Computed values

Compound & Space group & System & Theory & Result \\
\hline
WZn3O6 & R3, rhombohedral & - & HSE06 & computed least direct gap 4.15 eV \\
Nb8CaO14 & Pbam, orthorhombic & - & r2SCAN & density 5.98 g/cm³; energy above competing phases 10 meV/atom; cohesive energy 6.80 eV/atom \\
GaAg3Ca2 & Cm, monoclinic & - & r2SCAN & density 5.83 g/cm³; energy above competing phases 23 meV/atom; cohesive energy 2.95 eV/atom; states at Fermi level 0.55 per eV per atom \\
Ga3Ni4Ge & R3, rhombohedral & - & phonons alone in PBEsol, at 300 K & mean free path of electrons at 300 K 14.4 nm \\
Mn3N & P6_322, hexagonal & - & r2SCAN & magnetic moment 0.0 μB per atom \\
MgRb4Cl6 & R-3c, rhombohedral & gap: HSE06, wavelength: 589, thickness: 500 & r2SCAN+rVV10 with independent particles and HSE06's gap & spread of the onset of absorption between polarisations 0.10 eV; absorption coefficient at 589 nm 0.00 per μm; limiting solar efficiency of a film 500 nm thick 0.0 %; electronic permittivity by independent particles 2.55; Abbe number 52.0 \\
Ru2B & P-3m1, trigonal & - & r2SCAN & volume 11 Å³ per atom \\
Bi2Ca4O9 & P-3c1, trigonal & - & r2SCAN & electron self-trapping energy 0.33 eV; depth of the self-trapped electron's level 1.26 eV; self-trapping energy of an electron on a metal or metalloid 0.33 eV \\